formula  symmetry  system  theory  remark  result
AgCuIn4  I422  (100) surface, 6.8 Å film  r²SCAN  -  surface energy γ 0.53 J/m²
periclase (MgO)  -  Cu_Mg, 1 in 16  GGA-PBEsol  -  total spin moment m_s of the cell 0.999 μB; maximum spin magnetic moment on a single atom 0.602 μB
monoclinic ClKO₃  P2₁/m  (010)-oriented surface, 8.4 Å film  r²SCAN  -  E_vac − E_VBM 6.93 eV
CSZr₂ MAX phase  -  N_S, 12.5% N  GGA-PBEsol  doubtful: the average over energy may be far from the value at the Fermi level itself, and can even change the other way  density of states N(E) averaged over approximately E_F ± 0.4 eV 0.209 states/eV per atom
CdClHgP  Pmm2  Te_P, 12.5% Te  LDA  -  calculated widest band gap in the vicinity of the Fermi level 0.622 eV; calculated ε(lowest unoccupied) − ε(highest occupied) 0.000 eV
L10 AuCu  -  Ag_Cu, 12.5% Ag  revPBE  -  density of states N(E) averaged over approximately E_F ± 0.4 eV 0.271 states/eV per atom
scheelite-type O₄VY  I4₁/a  (001)-oriented surface, 5.6 Å film  GGA-PBEsol  -  surface energy γ 0.74 J/m²
CGe₂Pb₂Sn  I-4m2  (100)-oriented surface, 8.3 Å film  GGA-PBEsol  doubtful  density of states N(E) averaged over approximately E_F ± 0.2 eV 0.308 states/eV per atom